{"compound": "dhcp Co", "space_group": "P6₃/mmc", "experiment": "Co (phase not stated): saturation moment per atom = 1.72 μB (saturation moment)", "method": "PW91", "magnetization M [μB/atom]": 1.6}